Computed values

According to PBEsol, Si: the Si(001) surface with 1 B, 1 C, 1 Si and 1 H added, structure 46a71d has a total energy change from the initial state of -0.55 eV.

At the PBEsol level, HfO2: polar orthorhombic HfO2 with 1 Al, 1 La and 1 O added, and 2 Hf removed, in charge state −2, structure 8101e6 shows a total energy change from the initial state of 0.18 eV.